Calculated properties

We ran ωB97M-V/C-PCM//B3LYP-D4 on the wet-etch step in which aqueous OH⁻ breaks the W-O bond of the WO₃ cluster model WO₂(OH)-OWO₂OH (reactants plus 3 explicit H2O, etchant conc. 1 M, hydrolysis route) (remark: this method missed its lab check; the change with temperature is unreliable; the metal has fewer neighbors than in many solids, so may react far more easily than its film; the metal may hold too few waters; ωB97M-V's barriers on metals are below measured ones; forms with a further bridge, which can be much lower, were left out) and found that its per-bond log10 TST rate (rate in s⁻¹) for 1 M etchant at T = 80 °C is 3.3.

When the aqueous cleavage of the Si-O bond of Si(OSi(OH)3)F2-OSi(OH)3 (a cluster model of SiO2) by F⁻ (3 additional explicit water molecules, 1 M etchant, associative mechanism) is calculated with r2SCAN-D4/SMD//B3LYP-D4 (remark: this method missed its lab check; the change with temperature is unreliable), the per-bond log10 TST rate (rate in s⁻¹) for 1 M etchant at T = 80 °C is 6.2.

When the aqueous cleavage of the Si-N bond of Si(NH2)3-NH2 (a cluster model of silicon nitride) by HO2⁻ (keeping its O-O bond) (3 further explicit waters, etchant at 1 mol/L, associative path) is calculated with LC-ωPBE-D3(BJ)/SMD//B3LYP-D4 (remark: this method missed its lab check; the change with temperature is unreliable; ωB97M-V's Si-N barriers are far below those from measured etch rates), the per-bond log10 TST rate (rate in s⁻¹) for 1 M etchant at T = 80 °C is 3.8.

When the aqueous cleavage of the Si-H bond of Si(BH3⁻)(SiH3)(OH)-H (a cluster model of silicon with boron) by HF (3 additional explicit water molecules, 1 M etchant, associative mechanism) is calculated with r2SCAN-D4/SMD//B3LYP-D4 (remark: this method missed its lab check; the change with temperature is unreliable), the per-bond log10 TST rate (rate in s⁻¹) for 1 M etchant at T = 80 °C is -2.6.

When the reaction in water in which H₂O₂, acting with the H₃O⁺ cation, oxidizes the Ge–Si bond of Ge(SiH₃)(OH)₂-SiH₃ (a molecular model of SiGe) (nonconcerted oxidation, 3 additional explicit H₂O, 1 M preformed etchant complex) is calculated with ωB97M-V/C-PCM//B3LYP-D4 (remark: this method missed its lab check; the change with temperature is unreliable; ωB97M-V's barriers for Ge and SiGe are far above those from measured etch rates), the log10 of the Eyring rate constant per bond (s⁻¹) at 80 °C and 1 M preassociated etchant is -0.2.

When the oxidation of the Si–Ge linkage in the SiGe model compound SiH(GeH₃)(SiH₃)–GeH₃ with AcOOH in H2O (etchant conc. 1 M, single-step oxidation, 3 added explicit H₂O) is calculated with r2SCAN-D4/SMD//B3LYP-D4 (remark: this method missed its lab check; the change with temperature is unreliable; ωB97M-V's barriers for Ge and SiGe are far above those from measured etch rates), the per-bond log10 TST rate (rate in s⁻¹) for 1 M etchant at T = 80 °C is -0.3.

We ran LC-ωPBE-D3(BJ)/SMD//B3LYP-D4 on the aqueous cleavage of the Ti-N bond of Ti(OH)3-NHTi(OH)3 (a cluster model of the oxidised surface of a nitride of Ti) by H2O2 (keeping its O-O bond) (3 further explicit waters, etchant at 1 mol/L, a path on which the metal first binds the new group) (remark: this method missed its lab check; the change with temperature is unreliable; the metal has fewer neighbors than in many solids, so may react far more easily than its film; the metal may hold too few waters; ωB97M-V's barriers on metals are below measured ones; forms with a further bridge, which can be much lower, were left out) and found that its per-bond log10 TST rate (rate in s⁻¹) for 1 M etchant at T = 80 °C is 5.5.

When the aqueous cleavage of the Si-Si bond of Si(SiH3)2(OH)-SiH3 (a cluster model of silicon) by water (1 further explicit water, in pure water, direct path with no adduct) is calculated with ωB97M-V/C-PCM//B3LYP-D4 (remark: this method missed its lab check; the change with temperature is unreliable), the lg(k/s⁻¹) per bond from Eyring theory in pure H2O at 80 °C is -8.1 and the lg(k/s⁻¹) per bond from Eyring theory in pure H2O at 160 °C is -5.5.

We ran ωB97M-V/C-PCM//B3LYP-D4 on the splitting of the Si–Si linkage in Si(SiH₃)(OH)₂-SiH₃ (a molecular model of silicon) by the combined action of HF and ethanoic acid in water (1 M pre-complexed etchant, +3 explicit H2O, associative route) (remark: this method missed its lab check; the change with temperature is unreliable) and found that its log10 of the Eyring rate constant per bond (s⁻¹) at 80 °C and 1 M preassociated etchant is -0.6.

We ran PBE0-D3(BJ)/SMD//B3LYP-D4 on Al silicate Al-O scission by HF with H₃O⁺ (aqueous, cluster model Al(OH)₂(H₂O)-OSi(OH)₃) (reactants plus 3 explicit H2O, preformed etchant complex conc. 1 M, incoming group attaches to the metal first) (remark: this method missed its lab check; the change with temperature is unreliable; the metal has fewer neighbors than in many solids, so may react far more easily than its film; the metal may hold too few waters; ωB97M-V's barriers on metals are below measured ones; forms with a further bridge, which can be much lower, were left out) and found that its log10 of the Eyring rate constant per bond (s⁻¹) at 80 °C and 1 M preassociated etchant is 3.2.

We ran DLPNO-CCSD(T)/CBS//B3LYP-D4 plus ωB97M-V/SMD solvation on the aqueous cleavage of the Ge-O bond of GeH2(SiH3)-OH (a cluster model of SiGe) by OH⁻ (3 additional explicit water molecules, 1 M etchant, associative mechanism) (remark: this method missed its lab check; the change with temperature is unreliable) and found that its per-bond log10 TST rate (rate in s⁻¹) for 1 M etchant at T = 80 °C is 4.1.

We ran PBE0-D3(BJ)/SMD//B3LYP-D4 on Si–O bond scission in aqueous Si(OSiH₃)₃-OH, a molecular model of SiO₂, by H2O with the aid of H₃PO₄ (3 additional explicit water molecules, 1 M etchant, associative mechanism) (remark: this method missed its lab check; the change with temperature is unreliable) and found that its per-bond log10 TST rate (rate in s⁻¹) for 1 M etchant at T = 80 °C is 0.2 and its per-bond log10 TST rate (rate in s⁻¹) for 1 M etchant at T = 160 °C is 0.4.

We ran ωB97M-V/C-PCM//B3LYP-D4 on the wet-etch step in which aqueous OH⁻ breaks the Ge-Si bond of the SiGe cluster model Ge(OH)₂F-SiH₃ (3 additional explicit water molecules, 1 M etchant, associative mechanism) (remark: this method missed its lab check; the change with temperature is unreliable; ωB97M-V's barriers for Ge and SiGe are far above those from measured etch rates) and found that its per-bond log10 TST rate (rate in s⁻¹) for 1 M etchant at T = 80 °C is -3.2.

When the aqueous cleavage of the Ge-Sn bond of Ge(OH)3-SnH3 (a cluster model of GeSn) by OH⁻ (3 further explicit waters, etchant at 1 mol/L, associative path) is calculated with PBE0-D3(BJ)/SMD//B3LYP-D4 (remark: this method missed its lab check; the change with temperature is unreliable), the per-bond log10 TST rate (rate in s⁻¹) for 1 M etchant at T = 80 °C is 0.6.

When HF-induced Si–N bond scission at the Si(OH)₂-NH unit of the silicon nitride model ring Si(OH)₂NH(SiH₂NH)₃ in water (3 additional explicit water molecules, 1 M etchant, associative mechanism) is calculated with PBE0-D3(BJ)/SMD//B3LYP-D4 (remark: this method missed its lab check; the change with temperature is unreliable; ωB97M-V's Si-N barriers are far below those from measured etch rates), the per-bond log10 TST rate (rate in s⁻¹) for 1 M etchant at T = 80 °C is 4.0.

When the aqueous oxidation of the Ge-H bond of GeH(GeH3)2-H (a cluster model of germanium) by H2O2 (2 further explicit waters, etchant at 1 mol/L, one-step oxidation) is calculated with r2SCAN-D4/SMD//B3LYP-D4 (remark: this method missed its lab check; the change with temperature is unreliable; B3LYP-D4 and ωB97M-V disagree, so the saddle may be misplaced; ωB97M-V's barriers for Ge and SiGe are far above those from measured etch rates), the per-bond log10 TST rate (rate in s⁻¹) for 1 M etchant at T = 80 °C is -1.1.

We ran DLPNO-CCSD(T)/CBS//B3LYP-D4 plus ωB97M-V/SMD solvation on the breaking of the Si–C bond in Si(OH)₃-CH₂SiH₃ (model cluster for SiC or SiCO) by aqueous HF (no further explicit waters, etchant at 1 mol/L, associative path) (remark: this method missed its lab check; the change with temperature is unreliable) and found that its per-bond log10 TST rate (rate in s⁻¹) for 1 M etchant at T = 80 °C is -12.8.

We ran PBE0-D3(BJ)/SMD//B3LYP-D4 on the aqueous cleavage of the Si-O bond of Si(OSiH3)F2-OSiH3 (a cluster model of SiO2) by water (helped by ethylenediamine) (3 further explicit waters, etchant at 1 mol/L, associative path) (remark: this method missed its lab check; the change with temperature is unreliable) and found that its per-bond log10 TST rate (rate in s⁻¹) for 1 M etchant at T = 80 °C is 5.3.

When H₃PO₄-induced Si–C bond scission in Si(OH)₃–CH₃ (low-k OSG cluster model) in water (3 additional explicit water molecules, 1 M etchant, dissociative pathway) is calculated with ωB97M-V/C-PCM//B3LYP-D4 (remark: this method missed its lab check; the change with temperature is unreliable), the per-bond log10 TST rate (rate in s⁻¹) for 1 M etchant at T = 80 °C is -14.4 and the per-bond log10 TST rate (rate in s⁻¹) for 1 M etchant at T = 160 °C is -11.3.

We ran PBE0-D3(BJ)/SMD//B3LYP-D4 on the breaking of the Si-O bond in a cluster model of SiO₂, Si(OSiH₃)₂(OH)-OSiH₃, on reaction with H₂SO₄ in the aqueous phase (1 M pre-complexed etchant, +3 explicit H2O, associative route) (remark: this method missed its lab check; the change with temperature is unreliable) and found that its log10 of the Eyring rate constant per bond (s⁻¹) at 80 °C and 1 M preassociated etchant is 0.5 and its log10 of the Eyring rate constant per bond (s⁻¹) at 160 °C and 1 M preassociated etchant is 0.8.

We ran PBE0-D3(BJ)/SMD//B3LYP-D4 on the aqueous cleavage of the Si-O bond of SiH(OSiH3)2-OSiH3 (a cluster model of hydrogen silsesquioxane) by water (helped by H3PO4) (3 further explicit waters, etchant at 1 mol/L, associative path) (remark: this method missed its lab check; the change with temperature is unreliable) and found that its per-bond log10 TST rate (rate in s⁻¹) for 1 M etchant at T = 80 °C is 0.1 and its per-bond log10 TST rate (rate in s⁻¹) for 1 M etchant at T = 160 °C is 0.4.

When HCl-mediated Si–O bond cleavage of Si(OH)₃-OH in water (1 M pre-complexed etchant, +3 explicit H2O, associative route) is calculated with r2SCAN-D4/SMD//B3LYP-D4 (remark: this method missed its lab check; the change with temperature is unreliable), the log10 of the Eyring rate constant per bond (s⁻¹) at 80 °C and 1 M preassociated etchant is -0.3.

When the breaking of the Ga-P bond in a cluster model of GaP, Ga(OH)₂(H₂O)-PH₂, on reaction with HF in the aqueous phase (plus 4 explicit H2O, etchant conc. 1 M, route beginning with attachment of the incoming group to the metal) is calculated with LC-ωPBE-D3(BJ)/SMD//B3LYP-D4 (remark: this method missed its lab check; the change with temperature is unreliable; the metal has fewer neighbors than in many solids, so may react far more easily than its film; the metal may hold too few waters; ωB97M-V's barriers on metals are below measured ones), the per-bond log10 TST rate (rate in s⁻¹) for 1 M etchant at T = 80 °C is 4.4.

When Ge–H bond oxidation in GeH₃-H by aqueous HO₂⁻ (etchant conc. 1 M, single-step oxidation, 3 added explicit H₂O) is calculated with LC-ωPBE-D3(BJ)/SMD//B3LYP-D4 (remark: this method missed its lab check; the change with temperature is unreliable; ωB97M-V's barriers for Ge and SiGe are far above those from measured etch rates), the per-bond log10 TST rate (rate in s⁻¹) for 1 M etchant at T = 80 °C is -12.3.